Computed values

According to r²SCAN+rVV10, the point defect V_Sn^{0} (site 2 of 2) in monoclinic PbCdSn2Se4 [#6] (32-atom cell) has a mean outward relaxation of the nearest neighbours around the defect of 0.106 Å and a maximum displacement of a host atom from its unrelaxed position of 0.401 Å.
According to r²SCAN-L, orthorhombic Sr2Au2Ge3 [#63] (remark: doubtful: it includes the strain energy of another functional's geometry) has a formation energy from the elements of -0.54 eV per atom.
According to HSE06, the (1 0 0) facet of tetragonal LaAg2Al2 [#129] (13.2 Å film) has an electronic density of states near the Fermi level (within about 0.2 eV) of 0.568 states/eV per atom.
At the r²SCAN+D3(BJ)-ATM level, the (0 1 0) facet of monoclinic Zr2N2O [#12] (4.3 Å film) shows an electron affinity (EA) of 2.20 eV.